Simulation summary

* Ti3P-type Ta3Si, dilute Ru solute: r2SCAN ΔH_sol(Ru on Ta site) -0.04 eV, E_sol(Ru_Ta) at the solubility limit 0.93 eV, volume change per Ru atom substituting for Ta -4.9 Å³, Eb(Ru_Ta–vacancy) 0.27 eV